Computed values

crystal, space group, system, functional, remark, result, lab value
Sc3Hf3Os4Ir2, "Pmm2, No. 25", -, r2SCAN, -, minimum over directions of the r2SCAN phonon-limited resistivity ρ at 300 K 2.64 μΩ·cm, -
V3W (100) surface, "Pm-3n, No. 223", -, r2SCAN, -, surface energy γ 2.90 J/m^2, -
K3Na3Ni4O8, "Cm, No. 8", temperature: 300, "Boltzmann equation in PET-OMat, on a structure that the potential relaxed and DFT didn't", -, "coherence fraction κC/κL at 300 K (MLIP, BTE) 41.58 %; Γ_4ph/Γ_total of heat-carrying modes (300 K, BTE, ML potential) 16.7 %; mean free path above which phonons carry half of the heat at 300 K (Boltzmann transport, machine-learned potential) 1.4 nm; lattice thermal conductivity along the a axis at 300 K from the Boltzmann transport equation with a machine learning interatomic potential 0.46 W/(m·K); BTE-calculated LTC along the b axis at 300 K using a machine-learning force field (MLFF) 1.00 W/(m·K); κL along c at 300 K (MLIP-BTE) 2.11 W/(m·K)", -
Ba2NiTiO5, P4/mmm, -, the Bethe-Salpeter equation (on r²SCAN's bands), -, BSE binding energy of the lowest singlet exciton 0.682 eV; energy of the first non-dark singlet exciton relative to the lowest singlet 682 meV; singlet–triplet exchange splitting of the lowest exciton 619.8 meV, -
NaBeB3O6, "Pna21, No. 33", -, r2SCAN, without LO-TO splitting, highest-frequency Γ mode without LO–TO splitting 1581 1/cm, -
corundum-type Cr2O3, -, "temperature: 300, grain: 20", Boltzmann equation in r²SCAN+U, without scattering by spins, "r2SCAN+U BTE lattice thermal conductivity κ_lat at 300 K, averaged over x, y and z 58.24 W/(m·K); r2SCAN+U BTE phonon thermal conductivity κph in the direction of poorest heat conduction at 300 K 53.80 W/(m·K); ratio of maximum to minimum directional lattice thermal conductivity at 300 K from the Boltzmann transport equation with r2SCAN+U 1.25; average lattice thermal conductivity at 300 K for a grain size of 20 nm (r2SCAN+U) 12.7 W/(m·K)", "thermal conductivity 0.04 W/(cm K), or 4 W/(m K) (solid near its melting point)"
Sc2SeS2, "R-3m, No. 166", -, HSE06+D3, -, net magnetization 0.00 Bohr magnetons per atom, -
CaNd3Te4 (100) surface, "Cmmm, No. 65", -, r2SCAN, -, surface energy γ 0.43 J/m^2, -
Pb4Hf3TiO12, "Pc, No. 7", -, r2SCAN, -, G-modulus 60 GPa; Young's modulus 151 GPa, -
SrHf2N3, "P-3m1, No. 164", -, r2SCAN, -, minimum ħω_p over polarizations 4.21 eV; median-to-maximum ratio of the plasma frequencies along the three principal axes 1; planar-surface αs 48 %; visible light transmittance of a film 10 nm thick 90 %; −Re(ε)/Im(ε) at a wavelength of 633 nm 0.14; 633 nm reflectivity 26 %, -
Ti3P-type Ta3Ge, -, -, "Meep, on r²SCAN", -, image contrast of the mask's dense lines 95.8 %; mask-induced best-focus difference between two pitches 5.0 nm, -
V4Mo3, R-3, -, r2SCAN, -, "Fermi velocity (RMS average) 4.02 10⁵ m/s; ωp,a 5.04 eV; b-axis plasma energy ħω_p 5.04 eV; plasma energy along the c direction 5.31 eV", -
Mg5PdSi, "P4/mmm, No. 123", -, r2SCAN, -, median-to-maximum ratio of the plasma frequencies along the three principal axes 1; planar-surface αs 41 %; visible light transmittance of a film 10 nm thick 23 %; −Re(ε)/Im(ε) at a wavelength of 300 nm 0.80; 300 nm reflectivity 60 %; variation of reflectance R with polarisation at 300 nm 2 points, -
MnCrVO6, "P21, No. 4", -, r²SCAN+U, -, G-modulus 92 GPa; Young's modulus 238 GPa, -
Rh5Ir3O12, "R3, No. 146", -, HSE06, -, calculated minimum vertical gap between the valence and conduction bands 2.20 eV, -
Fe3Ni (321) surface, "Pm-3n, No. 223", -, r2SCAN, -, surface energy γ 2.35 J/m^2, -
InWO4, "Pnma, No. 62", -, r2SCAN, -, calculated band gap Eg 3.29 eV, -
LaInBiSb, "P21/m, No. 11", spin-orbit: if heavy, "Ziman's formula (on r²SCAN's electron-phonon coupling, with PBEsol's spin-orbit correction)", -, r2SCAN phonon-limited temperature coefficient of resistivity α at 300 K with any correction for spin-orbit coupling 0.342 % per K, -
Ti2WOs, Fm-3m, -, r2SCAN, -, cell volume per atom 15.1 Å³/atom, -
YSc2Al9, "P-3m1, No. 164", -, "phonons alone in r²SCAN, at 300 K", -, "electron mean free path λ at 300 K (r2SCAN, with any SOC correction) 20.4 nm; resistivity due to electron-phonon scattering at 300 K 7.40 μΩ·cm", -
ZrMoN2, "Pnma, No. 62", -, r2SCAN, -, bulk modulus K 292 GPa, -
SrLaTiN3, "P4/nmm, No. 129", -, "r²SCAN with the gap of HSE06, with independent particles", -, film extinction coefficient at 532 nm 0.39; thin-film refractive index (n) at λ = 532 nm 3.00, -
LiBe2InTe4, I-4, -, "r²SCAN+rVV10 with the gap of HSE06, with independent particles", -, largest principal static electronic refractive index n(0) 2.69; oscillator energy in the single-oscillator model of refractive index dispersion 4.8 eV, -
Be3Al2Th3O12, "Ia-3d, No. 230", -, r2SCAN, -, bulk modulus K 195 GPa, -
Co3TiO8, "Immm, No. 71", -, r2SCAN, -, bulk modulus K 257 GPa, -
SnTe3, P4/mmm, -, r²SCAN+rVV10, -, calculated band gap Eg 0.00 eV, -
AgFeGe2O6, "C2/c, No. 15", -, r²SCAN+U, -, formation energy from the elements -1.59 eV/atom, -
ZrMnCo2As2, I-42d, -, r2SCAN, -, G-modulus 72 GPa; Young's modulus 185 GPa, -
Cu2ZnSnTe2Se2, "C2, No. 5", -, HSE06, -, calculated minimum vertical gap between the valence and conduction bands 0.60 eV; calculated band gap with SOC 0.46 eV, -
AgCuSc2Te4, R3m, "temperature: 900, bands: hse06, carriers: electrons, doping: 19", "strained cells' levels (r²SCAN, without spin-orbit coupling)", -, deformation potential Ξ of the conduction band 1.4 eV, -
SrCu2SnGeTe4, "Cm, No. 8", -, r²SCAN+rVV10, -, net magnetization 0.00 Bohr magnetons per atom, -
Fe3Co2Rh3, "R-3m, No. 166", -, r2SCAN, -, bulk modulus K 211 GPa, -